First-principles data

inverse spinel MgFe2O4 in Imma, #74; r2SCAN+U; calculated minimum direct energy gap: 2.28 eV
monoclinic gallium aluminum chromium fluoride (GaAlCrF6) in C2, #5; r2SCAN+U; elastic stiffness constant C44: 11.2 GPa; elastic stiffness constant C55: 9.7 GPa; elastic stiffness constant C66: 14.1 GPa; elastic stiffness constant C15: 0.9 GPa; elastic stiffness constant C25: -5.8 GPa; elastic stiffness constant C35: -3.2 GPa